compound  space group  system  theory  remark  result
cubic BST 50/50 (BaSrTi2O6)  Fm-3m  -  BLYP  doubtful  orientationally averaged effective hole mass (harmonic average) 1.163 m0
monoclinic GeSiN2O  P21  +1.5% biaxial strain in the (100) plane  PBE  doubtful  orientationally averaged effective hole mass (harmonic average) 6.668 m0
orthorhombic YSc2N3  Cmcm  -  r2SCAN  -  orientationally averaged effective hole mass (harmonic average) 0.379 m0; VRH shear modulus G 146.4 GPa; Young's modulus E in the Hill approximation 350.2 GPa; VRH Poisson's ratio 0.196; isotropic aggregate V_P 8.915 km/s
B-Ta2O5  C2/c  -  r2SCAN  -  orientationally averaged effective hole mass (harmonic average) 3.896 m0
monoclinic YLuSi2O7  C2  +0.8% biaxial strain in the (001) plane  vdW-DF2  doubtful  orientationally averaged effective hole mass (harmonic average) 2.598 m0
trigonal ordered WSe0.75Te1.25  P3m1  +1.6% biaxial strain in the (0001) plane, other dimensions held  rev-vdW-DF2  -  orientationally averaged effective hole mass (harmonic average) 1.286 m0; E(ε) − E(0) 6.468 meV per atom; average in-plane stress (tensile positive) 2.734 GPa
rhombohedral ScGaO3  R32  at 4 GPa  PBE  doubtful  orientationally averaged effective hole mass (harmonic average) 1.447 m0
orthorhombic Ba2YTaF12  C222  -2% uniaxial strain along [010]  GLLB-SC  doubtful  orientationally averaged effective hole mass (harmonic average) 3.074 m0
CaGa2GeO6  R-3  at 3 GPa  r2SCAN  doubtful  orientationally averaged effective hole mass (harmonic average) 1.626 m0
SnSiO4  P-3m1  -  PBE  -  orientationally averaged effective hole mass (harmonic average) 2.123 m0
rhombohedral ScAl3O6  R3  -1% biaxial strain in the (0001) plane  LDA  -  orientationally averaged effective hole mass (harmonic average) 2.646 m0
tetragonal ordered Ge0.2Si0.8C  I-4m2  -  PBE  -  orientationally averaged effective hole mass (harmonic average) 0.467 m0; VRH shear modulus G 177.4 GPa; Young's modulus E in the Hill approximation 413.0 GPa; c11 474.8 GPa; c12 18.49 GPa
orthorhombic lead zirconium oxide (PbZrO3)  Amm2  -0.8% biaxial strain in the (010) plane  r2SCAN  -  orientationally averaged effective hole mass (harmonic average) 0.592 m0; E(ε) − E(0) 1.544 meV per atom; average in-plane stress (tensile positive) -1.879 GPa
tetragonal Hf2GeSiO8  I-4  -  PBEsol  doubtful  orientationally averaged effective hole mass (harmonic average) 1.421 m0
orthorhombic chromium(VI) oxide (CrO3)  Ama2  +3% uniaxial strain along [100]  PBE+D3(BJ)  doubtful  orientationally averaged effective hole mass (harmonic average) 2.430 m0
Cd3MgSe3Te  P3m1  -  GLLB-SC  -  orientationally averaged effective hole mass (harmonic average) 0.440 m0
tetragonal KLiTe  P4/nmm  +1.5% biaxial strain in the (001) plane  r2SCAN+D3(BJ)  doubtful  orientationally averaged effective hole mass (harmonic average) 0.705 m0
monoclinic GaAlO3  Cm  -0.75% biaxial strain in the (100) plane  PBEsol  -  orientationally averaged effective hole mass (harmonic average) 3.229 m0; E(ε) − E(0) 1.052 meV per atom; average in-plane stress (tensile positive) -2.034 GPa
rhombohedral BaAl2TiO6  R32  -  PBEsol  -  orientationally averaged effective hole mass (harmonic average) 0.959 m0
monoclinic Si3CO8  C2/m  -  optB86b-vdW  -  orientationally averaged effective hole mass (harmonic average) 1.579 m0
monoclinic Hf3Zr3N4O6  Cm  -  TPSS  doubtful  orientationally averaged effective hole mass (harmonic average) 1.322 m0
tetragonal In2ScAlN4  I-4  -  LAK  doubtful  orientationally averaged effective hole mass (harmonic average) 3.774 m0
monoclinic LaLuY2O6  Pm  -3% uniaxial strain along [010]  r2SCAN  doubtful  orientationally averaged effective hole mass (harmonic average) 1.224 m0
tetragonal KNaMgF4  I4mm  -1.2% biaxial strain in the (001) plane  mBJ  doubtful  orientationally averaged effective hole mass (harmonic average) 6.668 m0
monoclinic ordered Ge0.5Si0.5O2  P21  +1.5% biaxial strain in the (001) plane, other dimensions held  PBE  -  orientationally averaged effective hole mass (harmonic average) 2.829 m0
SiGe  Imm2  -0.5% biaxial strain in the (010) plane  GFN1-xTB (tight binding)  doubtful: the gap is so narrow that the bands may be inverted  orientationally averaged effective hole mass (harmonic average) 0.191 m0
Cs2AgSbCl6 double perovskite  Fm-3m  -1% biaxial strain in the (110) plane  r2SCAN  -  orientationally averaged effective hole mass (harmonic average) 0.384 m0; E(ε) − E(0) 0.978 meV per atom; average in-plane stress (tensile positive) -0.448 GPa
trigonal strontium magnesium niobate (Sr3MgNb2O9)  P-3m1  +1% uniaxial strain along [11-20]  PBE  doubtful  orientationally averaged effective hole mass (harmonic average) 1.286 m0
trigonal HfSi3C4  P3m1  at 10 GPa  PBE  -  orientationally averaged effective hole mass (harmonic average) 2.447 m0
ZrSiO4  P4/nbm  +3% shear strain between [100] and [001]  r2SCAN  doubtful  orientationally averaged effective hole mass (harmonic average) 1.949 m0
pyrochlore Pb2Ta2O7  Fd-3m  -  PBE  doubtful  orientationally averaged effective hole mass (harmonic average) 2.139 m0
monoclinic Na2AgBi3S6  C2/m  -1% biaxial strain in the (001) plane  LDA  -  orientationally averaged effective hole mass (harmonic average) 0.455 m0